Computed values

When rhombohedral CdIn$_{4}$Sb$_{4}$Se (R3m, no. 160) is calculated with r2SCAN with spin-orbit coupling, the E$_{inv}$ (r2SCAN, negative for inverted bands) is -0.01 eV.